{"formula": "lutetium indium aluminum arsenide (LuInAl2As4)", "sg": "P4/mmm, No. 123", "xc": "PET-OMAD-S (machine-learned potential)", "elastic stiffness constant C44 [GPa]": 10.99, "Poisson's ratio (Voigt–Reuss–Hill average)": 0.341, "polycrystalline longitudinal elastic wave velocity vl [km s⁻¹]": 4.156, "isotropic aggregate VS [km s⁻¹]": 2.043, "Debye temperature from elastic wave velocities [K]": 249.2}
{"formula": "Cd4S2SeTe", "sg": "P3m1", "xc": "Stillinger-Weber (force field)", "elastic stiffness constant C44 [GPa]": 28.79, "Poisson's ratio (Voigt–Reuss–Hill average)": 0.260, "polycrystalline longitudinal elastic wave velocity vl [km s⁻¹]": 4.156, "isotropic aggregate VS [km s⁻¹]": 2.367, "Debye temperature from elastic wave velocities [K]": 259.1}
{"formula": "Ag2CdGeSe4", "sg": "I-42m", "xc": "SevenNet-l3i5+D3(BJ) (machine-learned potential)", "elastic stiffness constant C44 [GPa]": 11.58, "Poisson's ratio (Voigt–Reuss–Hill average)": 0.418, "polycrystalline longitudinal elastic wave velocity vl [km s⁻¹]": 3.365, "isotropic aggregate VS [km s⁻¹]": 1.262, "Debye temperature from elastic wave velocities [K]": 143.5}
{"formula": "MoP (molybdenum phosphide)", "sg": "P-6m2, No. 187", "xc": "MACE-MPA-0 (machine-learned potential)", "elastic stiffness constant C44 [GPa]": 154.1}
{"formula": "strontium mercury cadmium germanide (Sr4HgCdGe2)", "sg": "R-3m, No. 166", "xc": "PET-MAD-S 1.6 (machine-learned potential)", "elastic stiffness constant C44 [GPa]": 24.19}
{"formula": "In2NS", "sg": "R-3m", "xc": "PET-OMat-S (machine-learned potential)", "elastic stiffness constant C44 [GPa]": 40.84, "Poisson's ratio (Voigt–Reuss–Hill average)": 0.295, "polycrystalline longitudinal elastic wave velocity vl [km s⁻¹]": 4.708, "isotropic aggregate VS [km s⁻¹]": 2.540, "Debye temperature from elastic wave velocities [K]": 325.2}
{"formula": "cobalt palladium silicide (Co2PdSi6)", "sg": "P-3m1, No. 164", "xc": "PET-OMat-S (machine-learned potential)", "elastic stiffness constant C44 [GPa]": 55.56}
{"formula": "SiSn", "sg": "P-3m1, No. 164", "xc": "GFN1-xTB (tight binding)", "elastic stiffness constant C44 [GPa]": 10.60}
{"formula": "CdGa2S4 (cadmium thiogallate)", "sg": "Fd-3m, No. 227", "xc": "PBEsol", "elastic stiffness constant C44 [GPa]": 48.53, "Poisson's ratio (Voigt–Reuss–Hill average)": 0.353}
{"formula": "InGaN2", "sg": "P4/mmm", "xc": "PET-MAD-S 1.6 (machine-learned potential)", "elastic stiffness constant C44 [GPa]": 162.8}
{"formula": "CsRbF2", "sg": "P4/mmm", "xc": "SevenNet-l3i5+D3(BJ) (machine-learned potential)", "elastic stiffness constant C44 [GPa]": 2.27, "Poisson's ratio (Voigt–Reuss–Hill average)": 0.356}
{"formula": "CdZn4S5", "sg": "R3m", "xc": "Stillinger-Weber (force field)", "elastic stiffness constant C44 [GPa]": 24.88}
{"formula": "Li6PtPb2", "sg": "P-62m", "xc": "MACE-MPA-0 (machine-learned potential)", "elastic stiffness constant C44 [GPa]": 7.29, "Poisson's ratio (Voigt–Reuss–Hill average)": 0.303, "polycrystalline longitudinal elastic wave velocity vl [km s⁻¹]": 2.725, "isotropic aggregate VS [km s⁻¹]": 1.448, "Debye temperature from elastic wave velocities [K]": 181.4}
{"formula": "Ge2SSe", "sg": "P4/mmm, No. 123", "xc": "SevenNet-l3i5 (machine-learned potential)", "elastic stiffness constant C44 [GPa]": 21.89}
{"formula": "intermetallic RuCuAl2", "sg": "P4/mmm, No. 123", "xc": "PET-OMat-S (machine-learned potential)", "elastic stiffness constant C44 [GPa]": 99.11, "Poisson's ratio (Voigt–Reuss–Hill average)": 0.264, "polycrystalline longitudinal elastic wave velocity vl [km s⁻¹]": 6.308, "isotropic aggregate VS [km s⁻¹]": 3.574, "Debye temperature from elastic wave velocities [K]": 497.9}
{"formula": "silver gold yttrium oxide (AgAuY2O4)", "sg": "P-6m2, No. 187", "xc": "MACE-MPA-0 (machine-learned potential)", "elastic stiffness constant C44 [GPa]": 13.20}
{"formula": "lanthanum titanium bismuth oxide (LaTiBiO6)", "sg": "P312, No. 149", "xc": "SevenNet-l3i5 (machine-learned potential)", "elastic stiffness constant C44 [GPa]": 46.37, "Poisson's ratio (Voigt–Reuss–Hill average)": 0.338, "polycrystalline longitudinal elastic wave velocity vl [km s⁻¹]": 5.316, "isotropic aggregate VS [km s⁻¹]": 2.631, "Debye temperature from elastic wave velocities [K]": 358.6}
{"formula": "bismuth ruthenium cobalt oxide (Bi2RuCoO6)", "sg": "P4/mmm, No. 123", "xc": "SevenNet-0 (machine-learned potential)", "elastic stiffness constant C44 [GPa]": 7.24}
{"formula": "NaGaSe2", "sg": "I-42d", "xc": "PBEsol", "elastic stiffness constant C44 [GPa]": 16.10}
{"formula": "barium strontium ruthenium oxide (Ba2SrRu3O9)", "sg": "P4/mmm, No. 123", "xc": "MACE-MPA-0 (machine-learned potential)", "elastic stiffness constant C44 [GPa]": 69.57, "Poisson's ratio (Voigt–Reuss–Hill average)": 0.337, "polycrystalline longitudinal elastic wave velocity vl [km s⁻¹]": 5.955, "isotropic aggregate VS [km s⁻¹]": 2.955, "Debye temperature from elastic wave velocities [K]": 418.4}
{"formula": "CdZnSSe", "sg": "P3m1, No. 156", "xc": "PET-OMat-S (machine-learned potential)", "elastic stiffness constant C44 [GPa]": 18.75, "Poisson's ratio (Voigt–Reuss–Hill average)": 0.324, "polycrystalline longitudinal elastic wave velocity vl [km s⁻¹]": 4.076, "isotropic aggregate VS [km s⁻¹]": 2.081, "Debye temperature from elastic wave velocities [K]": 237.8}
{"formula": "Co2PtAl2", "sg": "I4/mmm", "xc": "SevenNet-l3i5 (machine-learned potential)", "elastic stiffness constant C44 [GPa]": 78.44, "Poisson's ratio (Voigt–Reuss–Hill average)": 0.359, "polycrystalline longitudinal elastic wave velocity vl [km s⁻¹]": 5.229, "isotropic aggregate VS [km s⁻¹]": 2.449, "Debye temperature from elastic wave velocities [K]": 354.3}
{"formula": "NaAgSe", "sg": "P4/nmm", "xc": "PBE+D3(BJ)", "elastic stiffness constant C44 [GPa]": 14.93, "Poisson's ratio (Voigt–Reuss–Hill average)": 0.311, "polycrystalline longitudinal elastic wave velocity vl [km s⁻¹]": 3.512, "isotropic aggregate VS [km s⁻¹]": 1.838, "Debye temperature from elastic wave velocities [K]": 222.3}
{"formula": "hafnium vanadium nitride (HfVN2)", "sg": "P-6m2, No. 187", "xc": "SevenNet-l3i5 (machine-learned potential)", "elastic stiffness constant C44 [GPa]": 102.2, "Poisson's ratio (Voigt–Reuss–Hill average)": 0.311, "polycrystalline longitudinal elastic wave velocity vl [km s⁻¹]": 6.479, "isotropic aggregate VS [km s⁻¹]": 3.390, "Debye temperature from elastic wave velocities [K]": 519.0}